According to PET-MAD-S 1.6 (machine-learned potential), tetragonal MgK₂ZnH₅F [#107] (remark: doubtful: the cell and its end members may not have kept one structure) has an enthalpy of mixing ΔH_mix from the Fm-3m end members MgK₂ZnF₆ and MgK₂ZnH₆ of -10.65 meV/atom.